With r²SCAN, we obtain for LaZnPO [P4/nmm] a 1D u_rms(La) at 0 K of 0.033 Å, a 1D u_rms(Zn) at 0 K of 0.048 Å, a 1D u_rms(P) at 0 K of 0.051 Å and a 1D u_rms(O) at 0 K of 0.056 Å.

With r²SCAN, we obtain for ZnPdTeO6 [P-31c] a 1D u_rms(Zn) at 0 K of 0.044 Å, a 1D u_rms(Pd) at 0 K of 0.029 Å, a 1D u_rms(Te) at 0 K of 0.028 Å and a 1D u_rms(O) at 0 K of 0.052 Å.

Calculations on ZnInAsTe [R3m] with r2SCAN+rVV10 yield a 1D u_rms(Zn) at 0 K of 0.050 Å, a 1D u_rms(In) at 0 K of 0.042 Å, a 1D u_rms(As) at 0 K of 0.043 Å and a 1D u_rms(Te) at 0 K of 0.039 Å.

With r²SCAN, we obtain for ZnCr5Se8 [F-43m] a 1D u_rms(Zn) at 0 K of 0.047 Å, a 1D u_rms(Cr) at 0 K of 0.044 Å and a 1D u_rms(Se) at 0 K of 0.042 Å.